Computed values

compound  symmetry  method  hole effective mass (harmonic mean over directions) [mₑ]
tetragonal BaBiS₂F  P4/nmm  DFT (PBEsol)  0.327
zinc-blende BeSe  F-43m  TASK  0.383